Computed values

compound  space group  system  functional  result
GaMo$_4$Se$_8$  F-43m  -  GGA-PBEsol  largest atomic spin magnetic moment 0.170 μ_B
AlAsInSb  Pmm2  -  PET-OMAD-S (machine-learned potential)  B$_0$ 52 GPa
(1 1 0) CNTi$_2$ surface  P4/mmm  4.2 Å film  GGA-PBEsol  mean nearest-neighbor separation 2.060 angstrom; film thickness measured between the outermost atomic centers 2.212 angstrom; minimum interatomic distance 2.026 angstrom
AlTh$_2$  I4/mcm  -  r²SCAN  cell volume per atom 28.2 A^3/atom
ordered Sn$_{0.25}$Si$_{0.75}$O$_2$  Immm  -  GGA-PBEsol  cell volume per atom 9.0 A^3/atom
SrFCl  P63/mmc  -  GGA-PBEsol  computed smallest valence-to-conduction band gap at the same k-point 5.439 eV
In2BrI  Amm2  -  r2SCAN+rVV10  reciprocal of the direction-averaged inverse hole effective mass 0.290 m₀
(1 1 0) CrCuFeNi surface  P4mm  3.4 Å film  GGA-PBEsol  surface energy σ 2.49 J/m^2